Calculated properties

formula, symmetry, theory, volume [Å^3/atom]
RbKSnSeS₂, #2, r²SCAN+rVV10, 32